{"formula": "SnCd4Se2Te3", "sg": "Imm2", "xc": "HSE06 hybrid DFT", "calculated bandgap [eV]": 0.00}
{"formula": "Al3V4", "sg": "I4/mmm", "xc": "PET-OMAD-S (machine-learned potential)", "remark": "without LO-TO splitting", "highest phonon wavenumber at q = 0 (without LO–TO splitting) [cm-1]": 363}